Calculations on gaseous IrI3⁺ (quartet, cation of: iridium triiodide) with r²SCAN-D4//ωB97X-D3(BJ) (remark: a ground state's spin is unsure) yield an E_elec(S = 1/2) − E_elec(S = 3/2) of 0.29 eV.
With LDA, we obtain for Sr3Ti2O7:K,Ta (RP structure, 2 K_Sr and 2 Ta_Ti per 2 f.u.) (lowest arrangement found, stress-free, space group C2, the ideal Ruddlesden-Popper cell's axes a ≤ b) (remark: the same calculation in PBEsol on the r2SCAN+rVV10 structure missed its lab check) a high-frequency dielectric constant along a of 4.94, a high-frequency relative permittivity ε_∞ in the b direction of 4.94 and a high-frequency dielectric constant along c of 4.53.
Calculations on the reaction O-H* + Ta(NMe2)5 → O-Ta(NMe2)4* + HNMe2 (Ta(NMe2)5 = pentakis(dimethylamido)tantalum) on Cu2O(100) with 5.6 bridging OH per nm² (a model of copper's native oxide) (1.43 nm² cell) with r²SCAN+rVV10 yield a Bader charge of the reacting O atom at the transition state of -1.23 e, a Bader charge of the reacting H atom at the transition state of 0.56 e, a Bader charge of the reacting Ta atom at the transition state of 2.71 e and a Bader charge of the reacting N atom at the transition state of -1.23 e.
With transition-state theory on r²SCAN-D4//ωB97M-V, we obtain for the gas-phase reaction B(iBu)3 → BH(iBu)2 + Me2C=CH2 (remark: not checked against measurements; the saddle lies below the separated products) a log10 of the high-pressure-limit unimolecular rate constant k∞ in s⁻¹ at 200 °C of 0.9, a log10 of the high-pressure-limit unimolecular rate constant k∞ in s⁻¹ at 300 °C of 3.0 and a log10 of the high-pressure-limit unimolecular rate constant k∞ in s⁻¹ at 400 °C of 4.5.
Calculations on Nb substituting for Bi in orthorhombic SrBi2Ta2O9 (Cmc2_1, #36) with DD-RSH-CAM (remark: less sure for a partly filled d or f shell) yield a (1+/2+) charge transition level above the VBM of 4.13 eV and a (1+/2+) charge transition level below the CBM of 0.34 eV.
Calculations on gaseous Zr(NH2)(NMe2)2⁻ (singlet, anion of: amidobis(dimethylamido)zirconium) with ωB97X-D3(BJ) yield a r(Zr-N) (center to ligand) of 2.083 angstrom, a smallest angle between two Zr–N bonds at the same Zr atom of 118 deg and a ∠(N–Zr–N)_max of 121 deg.
With transition-state theory on optB88-vdW//r²SCAN+rVV10, we obtain for the reaction HfCp2Me2 → Hf(C5H5)2Me* + Me* (HfCp2Me2 = bis(cyclopentadienyl)dimethylhafnium) at a full inhibitor layer of trimethoxy(propyl)silane (bound by Si(nPr)(OMe)3 → SiC5H13O2* + CH2O* + ½ H2; 2.0 per nm²) on clean (110) surface of tungsten (1.48 nm² supercell, gas pressure 10 Pa) (remark: not checked against measurements; a product has no bond to the surface, and might desorb; an unconfirmed saddle; the inhibitors move aside, over an unknown barrier; the product can fall back, so it assumes a further step that takes 1 s; with estimated vibrations) a lg(r_net / s⁻¹) per site, competing pathways excluded, T = 150 °C of -13.0, a lg(r_net / s⁻¹) per site, competing pathways excluded, T = 250 °C of -13.7 and a lg(r_net / s⁻¹) per site, competing pathways excluded, T = 350 °C of -14.1.
With transition-state theory on PBEsol with r²SCAN+rVV10's prefactor, we obtain for a single ruthenium adatom at a close-packed step of Ir(100) (remark: the same calculation in r2SCAN+rVV10 missed its lab check on barriers; functionals disagree on its spin) a terrace diffusion hop rate per path at 25 °C of 6e-07 s⁻¹, a terrace diffusion hop rate per path at 100 °C of 0.0035 s⁻¹, a terrace diffusion hop rate per path at 250 °C of 67 s⁻¹ and a terrace diffusion hop rate per path at 400 °C of 16000 s⁻¹.